Computed values

S$_2$Se$_4$Sn$_2$Ta (P3m1)
functional: rev-vdW-DF2
density of states within about 0.2 eV of the Fermi energy: 0.297 states/eV per atom